When Sc<sub>2</sub>C (discandium carbide) (P-3m1, #164) is calculated with r²SCAN+D4, the maximum local magnetic moment is 0.10 Bohr magnetons, the magnetization is 0.00 T, the abs(P(E<sub>F</sub>)) is 0.00 % and the energy gain of the FM state over the most stable alternative spin configuration is -26 meV per magnetic atom.